{"compound": "(111) Co6Ti2B surface", "space_group": "Fm-3m, cubic", "system": "film 4.2 angstroms in thickness", "method": "r2SCAN", "remark": "doubtful", "work function [eV]": 4.8}
{"compound": "ZrCuSi", "space_group": "Pnma", "system": "(001) surface, 14.4 Å film", "method": "vdW-DF3-opt2", "work function [eV]": 3.7}
{"compound": "(010) Y6AsSe5 surface", "space_group": "C2/m, monoclinic", "system": "film 18.1 angstroms in thickness", "method": "HSE12s", "work function [eV]": 2.6}
{"compound": "(110) CuCaO2 surface", "space_group": "Cmmm, orthorhombic", "system": "film 8.1 angstroms in thickness", "method": "HISS", "remark": "doubtful", "work function [eV]": 6.7}